Within r2SCAN, the (001) facet of GdAlO$_3$ (gadolinium aluminate) (No. 74) (terminated by a half layer of O, with O beneath) is found to have a local magnetic moment of the topmost Gd atoms of 6.83 μ_B.
Within r2SCAN, a (100)-oriented cubic Laves phase UMn$_2$ surface (terminated by a half layer of U, with 2 Mn beneath) is found to have a local magnetic moment of the topmost U atoms of 2.72 μ_B and a local magnetic moment of the topmost Mn atoms of 3.54 μ_B.
Within r2SCAN, the (001) surface of Mg13Co (C2/m) (ending in half a plane of Mg over Mg and 2 Mg) is found to have a local magnetic moment of the topmost Co atoms of 1.61 μ_B.
Within r2SCAN, a (010)-oriented TiTa$_2$O$_6$ surface (No. 2) (Ta-terminated, with Ti$_2$O$_6$ beneath) is found to have a local magnetic moment of the topmost Ti atoms of 0.01 μ_B.
a (010)-oriented PuMoB$_4$ surface (No. 55) (terminated by 2 B, with Pu beneath) was studied in r2SCAN, where its local magnetic moment of the topmost Pu atoms equals 4.67 μ_B.
Within r2SCAN, a (112)-oriented BaLa$_2$FeS$_5$ surface (No. 140) (terminated by a half layer of Fe$_2$S$_2$, with S beneath) is found to have a local magnetic moment of the topmost Fe atoms of 3.18 μ_B.
a (110)-oriented SrLaCrO$_4$ surface (No. 107) (terminated by a half layer of O, with SrLaCrO$_2$ beneath) was studied in r2SCAN+U, where its local magnetic moment of the topmost Cr atoms equals 2.25 μ_B.
a (010)-oriented Y$_2$ScCrS$_6$ surface (No. 14) (S-terminated, with S and Y beneath) was studied in r2SCAN, where its local magnetic moment of the topmost Cr atoms equals 2.62 μ_B.
Within r2SCAN+U, a (011)-oriented CuMoF$_6$ surface (No. 2) (terminated by a half layer of Cu, with F beneath) is found to have a local magnetic moment of the topmost Cu atoms of 0.70 μ_B and a local magnetic moment of the topmost Mo atoms of 0.95 μ_B.
a (01$\bar{1}$1)-oriented Fe$_2$ScF$_9$ surface (No. 164) (terminated by a half layer of F, with Fe$_2$ScF$_6$ beneath) was studied in r2SCAN+U, where its local magnetic moment of the topmost Fe atoms equals 3.91 μ_B.
Within r2SCAN, a (100)-oriented V$_6$Ni$_{16}$Si$_7$ G-phase surface (terminated by a half layer of Si, with V beneath) is found to have a local magnetic moment of the topmost V atoms of 1.08 μ_B.
Within r2SCAN, the AlLa₃MnS₇ (10-10) surface (P6₃) (half a layer of Mn termination above S) is found to have a local magnetic moment of the topmost Mn atoms of 3.96 μ_B.